According to r²SCAN+rVV10, a film of Na(100) on NbRu(101) has a work of separation per unit area of 1.40 J/m², a smallest cross-interface atomic separation of 2.79 Å and a contact potential difference Φ(Na) − Φ(NbRu) of -1.81 eV.

At the HSE06+SOC level, Hg0.5625Zn0.4375S0.5Se0.5/HgxZn1−xS (x = 0.5), strained to Zn0.875Mg0.125Se (110) shows a conduction-band offset (Hg0.5Zn0.5S minus Hg0.5625Zn0.4375S0.5Se0.5) of 0.111 eV, a valence-band offset (Hg0.5625Zn0.4375S0.5Se0.5 minus Hg0.5Zn0.5S) of 0.402 eV, a computed E_g(Hg0.5625Zn0.4375S0.5Se0.5) of 1.02 eV and a computed E_g(Hg0.5Zn0.5S) of 1.53 eV.

According to r²SCAN+rVV10 with HSE06 band edges, SnO2(100) on top of SnTe(100) has a valence-band offset (SnO2 minus SnTe) of -3.83 eV and a conduction-band offset (SnO2 minus SnTe) of -1.23 eV.

According to r²SCAN+rVV10, P-31m CaSb2O6(10-11) on Fm-3m AgCl(100) has a work of separation per unit area of 0.613 J/m², a smallest cross-interface atomic separation of 2.24 Å and an interface dipole Δ of 0.249 eV.

According to r²SCAN+rVV10, Ag(111) on Sr-ended SrSnO3(010) (orthorhombic perovskite structure) has an interfacial separation of 2.75 Å.

At the r²SCAN+rVV10 with HSE06 band edges level, Ba4As2O(101) on top of 4H SiC(10-10), coincidence cell 2 shows a valence-band offset (Ba4As2O minus SiC) of 0.589 eV and a conduction-band offset (Ba4As2O minus SiC) of -1.42 eV.

At the r²SCAN+rVV10 level, a film of GaP(100) on TmN(100) shows a work of separation per unit area of 1.24 J/m², a smallest cross-interface atomic separation of 1.98 Å and an interface dipole Δ of 1.72 eV.

According to r²SCAN+rVV10 with HSE06 band edges, NdNbO4(010) on top of Si(110), coincidence cell 4 (remark: 4f levels left out) has a valence-band offset (NdNbO4 minus Si) of -3.72 eV and a conduction-band offset (NdNbO4 minus Si) of 0.353 eV.

At the r²SCAN+rVV10 level, a film of Cu3Sn(100) on FeNi3(110) shows a work of separation per unit area of 3.49 J/m², a smallest cross-interface atomic separation of 2.42 Å and a contact potential difference Φ(Cu3Sn) − Φ(FeNi3) of 0.291 eV.

According to r²SCAN+rVV10, a film of MnTe(10-12) on BiOBr(001) has a work of separation per unit area of 0.284 J/m², a smallest cross-interface atomic separation of 3.13 Å and an interface dipole Δ of -0.253 eV.

According to r²SCAN+rVV10 with HSE06 band edges, Ag2ZnSiS4(010) with a Nb(100) overlayer (remark: this method failed a lab check: a barrier's change between two metals on one substrate) has a φ_Bn of 1.21 eV and a φ_Bp of 1.77 eV.

According to r²SCAN+rVV10, a film of K2PtCl6(111) on Tl2PtCl6(111) has a work of separation per unit area of 0.368 J/m², a smallest cross-interface atomic separation of 3.42 Å and an interface dipole Δ of -0.294 eV.

At the r²SCAN+rVV10 level, a film of Gd2BiO2(101) on La2SiO5(100) (remark: this method failed a lab check: work of separation) shows a work of separation per unit area of 1.15 J/m².

According to r²SCAN+rVV10, a film of PbS(100) on Sb2Se3(100) has a work of separation per unit area of 0.292 J/m², a smallest cross-interface atomic separation of 3.23 Å and an interface dipole Δ of -0.00633 eV.

At the r²SCAN+rVV10 level, a film of Na(110) on Ti5Se4(110) shows a work of separation per unit area of 0.710 J/m², a smallest cross-interface atomic separation of 2.92 Å and a contact potential difference Φ(Na) − Φ(Ti5Se4) of -0.631 eV.

At the r²SCAN+rVV10 with HSE06 band edges level, P-1 CaGe2O5(100) on P43212 SiO2(001) shows a valence-band offset (CaGe2O5 minus SiO2) of 1.10 eV and a conduction-band offset (CaGe2O5 minus SiO2) of -1.82 eV.